Simulation summary

a (221)-oriented L12 InLa₃ surface was studied in r2SCAN meta-GGA, where its work function equals 3.01 eV.
a (110)-oriented β1-AlCu₃ surface was studied in r2SCAN meta-GGA, where its work function equals 4.82 eV.
The (101) surface of Ho6Ni2Ga [Immm] (no spin) was studied in r2SCAN meta-GGA, where its work function equals 3.59 eV.
Within RPBE, a (122̄)-oriented SnAg₅Pd₆ surface [P2/m, #10] is found to have a work function of 4.46 eV.
Within r2SCAN meta-GGA, a (331)-oriented PdFe₃ surface [Fm3̄m, #225] is found to have a work function of 4.32 eV.
a (100)-oriented Al₅Ni₃Hf₂ surface [Fm3̄m, #225] (nonmagnetic calculation) was studied in r2SCAN meta-GGA, where its work function equals 3.68 eV.
The (10-10) surface of Sc3Si5 [P-62m] was studied in r2SCAN+rVV10, where its work function equals 4.41 eV.
Within r2SCAN meta-GGA, a (101̄0)-oriented Hf₂CAs surface [P6₃/mmc, #194] is found to have a work function of 4.18 eV.
Within r2SCAN meta-GGA, a (43̄1̄1)-oriented Rh₄Hf₃ surface [R3̄, #148] is found to have a work function of 3.87 eV.
Within r2SCAN meta-GGA, a (010)-oriented IrAlO₄ surface [Cmmm, #65] is found to have a work function of 6.55 eV.
a (112̄)-oriented PtNi₇Si₈ surface [P1̄, #2] (nonmagnetic calculation) was studied in r2SCAN+rVV10, where its work function equals 5.22 eV.
Within r2SCAN+rVV10, a (201̄)-oriented Ti₄C₃ surface [C2/m, #12] is found to have a work function of 4.29 eV.
The (201) surface of V6GeSi [Pm-3] was studied in r2SCAN meta-GGA, where its work function equals 4.33 eV.
a (0001)-oriented Ge₅Te₆ surface [R3̄m, #166] was studied in r2SCAN+rVV10, where its work function equals 4.95 eV.
a (110)-oriented NbSr₆O₈ surface [Fm3̄m, #225] was studied in r2SCAN meta-GGA, where its work function equals 2.32 eV.
Within r2SCAN meta-GGA, a (331)-oriented PtFe₅ surface [Cmmm, #65] is found to have a work function of 4.27 eV.